DFT results

amorphous In-Ga-Zn oxide (In:Ga:Zn = 1:1:2), O atom (bonded to 1 Ga and 3 Zn; 2.84 Å from the defect) at an O vacancy holding one H (charge -1; as H on metal; the missing O was bonded to 1 In and 2 Zn; nearest metals Zn at 1.6 Å, Zn at 1.9 Å, In at 2.0 Å, Zn at 3.0 Å and Zn at 3.1 Å) by r²SCAN (remark: such values missed their lab check; a learned potential made the glass; it may ionize in a larger cell; metals trap two of the electrons, and in HSE06 such forms are almost never as stable as charge +1; the sign means little, as η is near 1) => ¹⁷O quadrupole coupling constant (C_Q) 2.02 MHz, electric field gradient asymmetry parameter 0.93
InGaZnO4 (amorphous, low density, 5.53 g/cm³), O atom (bonded to 1 In, 1 Ga and 2 Zn at 1.94 to 2.22 Å), quenched, defect-free, sample ID 1 by HSE06 on r2SCAN geometries (remark: such values missed their lab check; a learned potential made the glass) => ¹⁷O quadrupole coupling constant (C_Q) -0.81 MHz
amorphous indium-gallium oxide (1:1 In:Ga), O atom (bonded to 1 In and 2 Ga; 3.60 Å from the defect) at an O vacancy holding two H (charge +2; as one H on metal and a hydroxyl; the missing O was bonded to 1 In and 2 Ga; nearest metals Ga at 1.6 Å, In at 2.1 Å, Ga at 2.7 Å, Ga at 3.0 Å and In at 3.2 Å) by r²SCAN (remark: such values missed their lab check; a learned potential made the glass) => ¹⁷O quadrupole coupling constant (C_Q) 5.29 MHz, electric field gradient asymmetry parameter 0.30
non-crystalline In–Ga–Zn oxide with [In]:[Ga]:[Zn] = 2:1:2, O atom (bonded to 2 In, 1 Ga and 1 Zn; 2.73 Å from the defect) at interstitial H (charge -1; as H on metal; nearest metals In at 1.8 Å, In at 2.0 Å, In at 3.0 Å, Ga at 3.0 Å and Zn at 3.2 Å) by r²SCAN (remark: such values missed their lab check; a learned potential made the glass; usually not the lowest form at this charge) => ¹⁷O quadrupole coupling constant (C_Q) -2.62 MHz, electric field gradient asymmetry parameter 0.71
non-crystalline In–Ga–Zn oxide with [In]:[Ga]:[Zn] = 1:1:4, O atom (bonded to 1 Ga and 2 Zn; 2.87 Å from the defect) at interstitial H (charge -1; as H on metal; nearest metals Ga at 1.5 Å, Ga at 2.3 Å, Zn at 2.5 Å, Zn at 3.0 Å and Ga at 3.1 Å) by LAK on r2SCAN geometries (remark: such values missed their lab check; a learned potential made the glass; usually not the lowest form at this charge) => ¹⁷O quadrupole coupling constant (C_Q) 3.44 MHz
amorphous In-Ga-Zn oxide (In:Ga:Zn = 4:1:1), O atom (bonded to 2 In and 1 Zn at 1.99 to 2.09 Å), defect-free, quenched sample 3 by r²SCAN (remark: such values missed their lab check; a learned potential made the glass) => ¹⁷O quadrupole coupling constant (C_Q) 5.57 MHz, electric field gradient asymmetry parameter 0.33
amorphous In-Zn oxide (In:Zn = 1:3), O atom (bonded to 1 In and 4 Zn; to 1 In and 3 Zn without the defect; 3.38 Å from the defect) at an O vacancy holding one H (charge -1; as H on metal; the missing O was bonded to 1 In and 3 Zn; nearest metals Zn at 1.9 Å, Zn at 2.0 Å, Zn at 2.1 Å, In at 2.1 Å and Zn at 3.0 Å) by HSE06 on r2SCAN geometries (remark: such values missed their lab check; a learned potential made the glass; it may ionize in a larger cell; metals trap two of the electrons, and in HSE06 such forms are almost never as stable as charge +1) => ¹⁷O quadrupole coupling constant (C_Q) -1.93 MHz
non-crystalline In–Ga–Zn oxide with [In]:[Ga]:[Zn] = 1:3:2, O atom (bonded to 2 In and 1 Ga; 2.66 Å from the defect) at an O vacancy holding two H (charge +2; as one H on metal and a hydroxyl; the missing O was bonded to 2 Ga and 1 Zn; nearest metals Ga at 1.7 Å, Zn at 1.9 Å, Ga at 2.5 Å, Ga at 3.1 Å and In at 3.5 Å) by HSE06 on r2SCAN geometries (remark: such values missed their lab check; a learned potential made the glass) => ¹⁷O quadrupole coupling constant (C_Q) 4.82 MHz
amorphous indium-zinc oxide (1:5 In:Zn), O atom (neighbours Zn at 1.93 Å (which has 5 O), Zn at 1.94 Å (3 O), Zn at 2.03 Å (5 O), In at 2.17 Å (6 O); 3.0 Å from the defect) at an O vacancy holding one H (charge -1; as H on metal; the missing O was bonded to 4 Zn; nearest metals Zn at 1.8 Å, Zn at 1.9 Å, Zn at 2.4 Å, Zn at 2.6 Å and Zn at 3.2 Å) by LAK on r2SCAN geometries (remark: such values missed their lab check; a learned potential made the glass; it may ionize in a larger cell; metals trap two of the electrons, and in HSE06 such forms are almost never as stable as charge +1) => ¹⁷O quadrupole coupling constant (C_Q) -1.71 MHz, electric field gradient asymmetry parameter 0.73
amorphous gallium-zinc oxide (2:1 Ga:Zn), O atom (bonded to 2 Ga and 1 Zn; 2.75 Å from the defect) (the lower in coupling of 2 such) at interstitial H (charge -1; as H on metal; nearest metals Ga at 1.6 Å, Zn at 1.8 Å, Ga at 2.9 Å, Ga at 3.2 Å and Zn at 3.2 Å) by r²SCAN (remark: such values missed their lab check; a learned potential made the glass; usually not the lowest form at this charge; includes a lasting rearrangement of the glass) => ¹⁷O quadrupole coupling constant (C_Q) 4.33 MHz, electric field gradient asymmetry parameter 0.30
non-crystalline In–Ga–Zn oxide with [In]:[Ga]:[Zn] = 2:1:3, O atom (bonded to 2 In and 2 Zn; 2.77 Å from the defect) at an O vacancy (charge 0; the missing O was bonded to 2 In and 1 Zn; nearest metals Zn at 1.7 Å, In at 1.9 Å, In at 2.1 Å, In at 3.3 Å and Zn at 3.5 Å) by r²SCAN (remark: such values missed their lab check; a learned potential made the glass; it may ionize in a larger cell) => ¹⁷O quadrupole coupling constant (C_Q) -2.11 MHz, electric field gradient asymmetry parameter 0.27
non-crystalline In–Ga–Zn oxide with [In]:[Ga]:[Zn] = 2:1:1, O atom (bonded to 2 In and 1 Ga; 2.66 Å from the defect) at an O vacancy (charge 0; the missing O was bonded to 2 In and 2 Zn; nearest metals Zn at 1.6 Å, Zn at 1.9 Å, In at 2.1 Å, In at 2.5 Å and Ga at 3.4 Å) by r²SCAN (remark: such values missed their lab check; a learned potential made the glass) => ¹⁷O quadrupole coupling constant (C_Q) 5.82 MHz, electric field gradient asymmetry parameter 0.58
non-crystalline In–Ga–Zn oxide with [In]:[Ga]:[Zn] = 5:1:6, O atom (bonded to 2 In and 2 Zn; 2.27 Å from the defect) at interstitial H (charge +1; as a hydroxyl; nearest metals Zn at 2.3 Å, Zn at 2.5 Å, In at 2.5 Å, In at 2.7 Å and In at 2.9 Å) by r²SCAN (remark: such values missed their lab check; a learned potential made the glass) => ¹⁷O quadrupole coupling constant (C_Q) -2.45 MHz, electric field gradient asymmetry parameter 0.09
amorphous Ga2O3, O atom (bonded to 3 Ga at 1.83 to 1.92 Å), defect-free, quenched sample 2 by r2SCAN with semicore states (remark: such values missed their lab check; a learned potential made the glass) => ¹⁷O quadrupole coupling constant (C_Q) 5.22 MHz
amorphous gallium-zinc oxide (5:1 Ga:Zn), O atom (bonded to 2 Ga and 1 Zn at 1.84 to 2.08 Å), quenched, defect-free, sample ID 2 by r2SCAN with semicore states (remark: such values missed their lab check; a learned potential made the glass) => ¹⁷O quadrupole coupling constant (C_Q) 3.48 MHz
non-crystalline In–Ga–Zn oxide with [In]:[Ga]:[Zn] = 2:3:1, O atom (bonded to 1 In and 2 Ga; 3.03 Å from the defect) at interstitial H (charge +1; as a hydroxyl; nearest metals Ga at 2.4 Å, In at 2.4 Å, Zn at 2.5 Å, Ga at 2.6 Å and Ga at 2.9 Å) by r²SCAN (remark: such values missed their lab check; a learned potential made the glass) => ¹⁷O quadrupole coupling constant (C_Q) 5.80 MHz, electric field gradient asymmetry parameter 0.50
amorphous In2O3, O atom (bonded to 3 In at 2.06 to 2.08 Å), defect-free, quenched sample 2 by r²SCAN (remark: such values missed their lab check; a learned potential made the glass) => ¹⁷O quadrupole coupling constant (C_Q) 5.04 MHz, electric field gradient asymmetry parameter 0.66
non-crystalline In–Ga–Zn oxide with [In]:[Ga]:[Zn] = 10:1:1, O atom (bonded to 2 In and 1 Zn; 3.65 Å from the defect) at interstitial H (charge +1; as a hydroxyl; nearest metals In at 2.7 Å, In at 2.7 Å, In at 2.8 Å, In at 2.8 Å and In at 2.9 Å) by LAK on r2SCAN geometries (remark: such values missed their lab check; a learned potential made the glass) => ¹⁷O quadrupole coupling constant (C_Q) 3.60 MHz
non-crystalline In–Ga–Zn oxide with [In]:[Ga]:[Zn] = 3:1:2, O atom (bonded to 2 In and 2 Zn; 2.70 Å from the defect) at interstitial H (charge -1; as H on metal; nearest metals In at 1.7 Å, Zn at 2.4 Å, Zn at 2.4 Å, Zn at 2.5 Å and In at 2.8 Å) by r²SCAN (remark: such values missed their lab check; a learned potential made the glass; usually not the lowest form at this charge) => ¹⁷O quadrupole coupling constant (C_Q) -2.32 MHz, electric field gradient asymmetry parameter 0.82
amorphous In-Ga-Zn oxide (In:Ga:Zn = 4:2:3), O atom (bonded to 3 In at 2.06 to 2.11 Å), defect-free, quenched sample 6 by r2SCAN with semicore states (remark: such values missed their lab check; a learned potential made the glass) => ¹⁷O quadrupole coupling constant (C_Q) 4.54 MHz
amorphous indium-gallium oxide (1:5 In:Ga), O atom (bonded to 3 Ga at 1.85 to 1.94 Å), quenched, defect-free, sample ID 2 by LAK on r2SCAN geometries (remark: such values missed their lab check; a learned potential made the glass) => ¹⁷O quadrupole coupling constant (C_Q) 6.38 MHz